DFT results

crystal	symmetry	case	functional	result
tetragonal cesium tetrabromopalladate(II)	P4/mmm, No. 123	-	r²SCAN+rVV10	computed Kane energy of the transition across the least direct gap 0.00 eV
tetragonal Rb$_2$HgCl$_4$	P4/mmm, No. 123	-	r²SCAN+rVV10	computed Kane energy of the transition across the least direct gap 0.00 eV
tetragonal AgInI$_2$	I4/mcm, No. 140	-	r²SCAN+rVV10	computed Kane energy of the transition across the least direct gap 0.00 eV; computed height of the onset of absorption above the band gap 1.24 eV
Al2GaInSb4	R3m, no. 160	-	r²SCAN+rVV10	computed Kane energy of the transition across the least direct gap 2.75 eV; computed height of the onset of absorption above the band gap 0.63 eV
orthorhombic cesium triborate	P2$_1$2$_1$2$_1$, No. 19	gap: HSE06, wavelength: 589, thickness: 500	r²SCAN	computed Kane energy of the transition across the least direct gap 0.00 eV
trigonal Al$_2$WO$_6$	P312, No. 149	-	r²SCAN+rVV10	computed Kane energy of the transition across the least direct gap 0.49 eV
NaNbTe2	R3m	gap: G0W0, wavelength: 1064, thickness: 500	r²SCAN	computed Kane energy of the transition across the least direct gap 1.78 eV
BaMgBiH	P3m1	-	r²SCAN	computed Kane energy of the transition across the least direct gap 8.01 eV; computed height of the onset of absorption above the band gap 0.25 eV